DFT results

r²SCAN+rVV10 gives tetragonal (P42/nmc) Hf0.5Zr0.5O2 with Ca on 3.12% of the cation sites, compensating vacancies on 1.56% of the O sites and uncompensated vacancies on 3.12% of the O sites (stress-free, one quasi-random Zr16Hf15CaO61 cell) (remark: not checked against measurements) an average high-frequency dielectric constant ε_∞ of 5.26.
DFT-r2SCAN gives polar o-Hf₀.₅Zr₀.₅O₂ with 18.8% of the cations replaced by Sm and 4.69% of the O sites left vacant as compensation (fully relaxed Hf₁₃Zr₁₃Sm₆O₆₁ supercell, one special quasi-random structure) (remark: not checked against measurements; the polar phase is strongly distorted; a more distorted form of the stress-free polar phase is lower) an average high-frequency dielectric constant ε_∞ of 4.69.
DFT-PBEsol predicts that polar o-Hf₀.₅Zr₀.₅O₂ with 3.12% of the cations replaced by Co and 1.56% of the O sites left vacant as compensation (fully relaxed Zr₁₆Hf₁₅CoO₆₃ supercell, one special quasi-random structure) (remark: not checked against measurements) has an average high-frequency dielectric constant ε_∞ of 5.35.
DFT-PBEsol predicts that Hf₀.₅Zr₀.₅O₂ with the monoclinic P21/c structure, In acceptors on 18.8% of the cation sublattice, O-site vacancies (4.69%) providing charge compensation (fully relaxed Hf₁₃Zr₁₃In₆O₆₁ supercell, one special quasi-random structure) (remark: not checked against measurements) has an average high-frequency dielectric constant ε_∞ of 4.97.
DFT-PBEsol predicts that Pca2_1 HfO₂:(La,Ce) with 6.25% La and 3.12% Ce on the cation sublattice and 1.56% charge-compensating V_O on the O sublattice (fully relaxed Hf₂₉La₂CeO₆₃ supercell, one special quasi-random structure) (remark: not checked against measurements) has an average high-frequency dielectric constant ε_∞ of 5.20.
DFT-HSE06 predicts that monoclinic Hf₀.₅Zr₀.₅O₂, space group P21/c, with Y on 12.5% and Nb on 12.5% of cation sites (fully relaxed Hf₁₂Zr₁₂Y₄Nb₄O₆₄ supercell, one special quasi-random structure) (remark: not checked against measurements) has an average high-frequency dielectric constant ε_∞ of 4.46.
DFT-r2SCAN gives Gd/Ta co-doped tetragonal Hf₀.₅Zr₀.₅O₂ (P42/nmc) with 6.25% Gd and 6.25% Ta on the cation sites (fully relaxed Hf₁₄Zr₁₄Gd₂Ta₂O₆₄ supercell, one special quasi-random structure) (remark: not checked against measurements; the tetragonal cell is distorted, and is tetragonal only on average) an average high-frequency dielectric constant ε_∞ of 4.87.
DFT (LDA) gives HfO₂, tetragonal, S.G. P42/nmc, 25% of cation sites occupied by Ce (fully relaxed Hf₂₄Ce₈O₆₄ supercell, one special quasi-random structure) (remark: not checked against measurements; the cell is held, and may deform if free) an average high-frequency dielectric constant ε_∞ of 5.94.
DFT (LDA) gives Pca2_1 HfO₂:(La,Y) with 6.25% La and 6.25% Y on the cation sublattice and 3.12% charge-compensating V_O on the O sublattice (fully relaxed Hf₂₈La₂Y₂O₆₂ supercell, one special quasi-random structure) (remark: not checked against measurements) an average high-frequency dielectric constant ε_∞ of 5.04.
DFT (LDA) predicts that Pca2₁ HfO₂:N (9.38% anion-site substitution, 4.69% of O sites vacant for charge compensation) (Hf₃₂O₅₅N₆ supercell, zero stress) (remark: not checked against measurements) has an average high-frequency dielectric constant ε_∞ of 5.43.
DFT (LDA) gives monoclinic HfO₂, space group P21/c, with Lu on 6.25% and Nb on 6.25% of cation sites (fully relaxed Hf₂₈Lu₂Nb₂O₆₄ supercell, one special quasi-random structure) (remark: not checked against measurements) an average high-frequency dielectric constant ε_∞ of 5.09.
DFT-PBEsol predicts that monoclinic ZrO₂, space group P21/c, with Ga on 6.25% and Nb on 6.25% of cation sites (fully relaxed Zr₂₈Ga₂Nb₂O₆₄ supercell, one special quasi-random structure) (remark: not checked against measurements) has an average high-frequency dielectric constant ε_∞ of 5.38.
DFT-r2SCAN predicts that HfO₂ with the monoclinic P21/c structure, B acceptors on 6.25% of the cation sublattice, O-site vacancies (1.56%) providing charge compensation (fully relaxed Hf₃₀B₂O₆₃ supercell, one special quasi-random structure) (remark: not checked against measurements) has an average high-frequency dielectric constant ε_∞ of 4.40.
r²SCAN+rVV10 predicts that monoclinic (P21/c) ZrO2 with Sc on 6.25% of the cation sites and Mo on 3.12% of the cation sites (stress-free, one quasi-random Zr29Sc2MoO64 cell) (remark: not checked against measurements) has an average high-frequency dielectric constant ε_∞ of 4.99.
DFT-HSE06 gives monoclinic (P21/c) Hf0.5Zr0.5O2 with Ge on 6.25% of the cation sites (stress-free, one quasi-random Hf15Zr15Ge2O64 cell) (remark: not checked against measurements) an average high-frequency dielectric constant ε_∞ of 4.37.
DFT-r2SCAN gives tetragonal (P42/nmc) ZrO2 with Y on 12.5% of the cation sites and compensating vacancies on 3.12% of the O sites (clamped to the polar phase's (111) plane at +2% biaxial strain, in its own lowest orientation, one quasi-random Zr28Y4O62 cell) (remark: not checked against measurements; the tetragonal cell is distorted, and is tetragonal only on average) an average high-frequency dielectric constant ε_∞ of 4.87.
DFT-HSE06 gives polar o-Hf₀.₇₅Zr₀.₂₅O₂ with 3.12% of the cations replaced by Ba and 1.56% of the O sites left vacant as compensation (fully relaxed Hf₂₃Zr₈BaO₆₃ supercell, one special quasi-random structure) (remark: not checked against measurements) an average high-frequency dielectric constant ε_∞ of 4.46.
DFT-PBEsol gives charge-compensated Mn-doped tetragonal Hf₀.₅Zr₀.₅O₂ (P42/nmc) with Mn on 9.38% of cation sites and vacancies on 4.69% of O sites (fully relaxed Zr₁₅Hf₁₄Mn₃O₆₁ supercell, one special quasi-random structure) (remark: not checked against measurements; the tetragonal cell is distorted, and is tetragonal only on average) an average high-frequency dielectric constant ε_∞ of 5.35.
DFT-r2SCAN predicts that Pca2_1 ZrO₂:(Al,Y) with 3.12% Al and 3.12% Y on the cation sublattice and 1.56% charge-compensating V_O on the O sublattice (fully relaxed Zr₃₀AlYO₆₃ supercell, one special quasi-random structure) (remark: not checked against measurements) has an average high-frequency dielectric constant ε_∞ of 4.90.
r²SCAN+rVV10 predicts that Sc/V co-doped tetragonal ZrO₂ (P42/nmc) with 3.12% Sc and 3.12% V on the cation sites (fully relaxed Zr₃₀ScVO₆₄ supercell, one special quasi-random structure) (remark: not checked against measurements) has an average high-frequency dielectric constant ε_∞ of 5.14.
DFT-r2SCAN gives 12.5 cat.% Mo-doped tetragonal ZrO₂ (P42/nmc) with compensating vacancies on 6.25% of cation sites (fully relaxed Zr₂₆Mo₄O₆₄ supercell, one special quasi-random structure) (remark: not checked against measurements; the tetragonal cell is distorted, and is tetragonal only on average) an average high-frequency dielectric constant ε_∞ of 5.16.
DFT-HSE06 predicts that Pca21-phase Hf₀.₅Zr₀.₅O₂ with V on 12.5% and vacancies on 3.12% of the cation sites, the vacancies compensating the dopant charge (fully relaxed Zr₁₄Hf₁₃V₄O₆₄ supercell, one special quasi-random structure) (remark: not checked against measurements; the polar phase is strongly distorted) has an average high-frequency dielectric constant ε_∞ of 4.63.
DFT (LDA) predicts that polar o-Hf₀.₅Zr₀.₅O₂ with 6.25% of the cations replaced by Cd and 3.12% of the O sites left vacant as compensation (fully relaxed Hf₁₅Zr₁₅Cd₂O₆₂ supercell, one special quasi-random structure) (remark: not checked against measurements) has an average high-frequency dielectric constant ε_∞ of 5.28.
DFT-PBEsol gives HfO₂ with the monoclinic P21/c structure, Lu acceptors on 18.8% of the cation sublattice, O-site vacancies (4.69%) providing charge compensation (fully relaxed Hf₂₆Lu₆O₆₁ supercell, one special quasi-random structure) (remark: not checked against measurements) an average high-frequency dielectric constant ε_∞ of 4.75.